Simulation summary

a Pca2_1 HfO2 (010) slab in vacuum (8 cation layers) (polar axis ∥ c, adsorbate-free) was studied in r²SCAN+rVV10 (remark: not checked against measurements; the k-mesh can miss a band edge), where its ionisation energy (mean of both faces) equals 7.44 eV, its electron affinity (mean of both faces) equals 3.13 eV and its calculated band gap (counting any surface states) equals 4.3 eV.
a free-standing (010) slab of monoclinic (P21/c) ZrO2 with 12 cation layers (clean surface) was studied in r²SCAN+rVV10 (remark: the same calculation in HSE06 missed its lab check; the k-mesh can miss a band edge), where its ionisation energy (from the bulk band edge, mean of both faces) equals 8.06 eV.
Within HSE06 on r²SCAN+rVV10 geometries, a freestanding Hf0.5Zr0.5O2 membrane with (100) faces and 4 cation layers, derived from the tetragonal P42/nmc polymorph (3.6 x 3.6 x 5.2 Å reference cell for hkl, interleaved Hf and Zr planes, uncovered surfaces) (remark: not checked against measurements; the film left that phase as it relaxed, and what it became depends on the search; the k-mesh can miss a band edge) is found to have an ionisation energy (mean of both faces) of 6.80 eV, an electron affinity (mean of both faces) of 1.69 eV and a calculated band gap (counting any surface states) of 5.1 eV.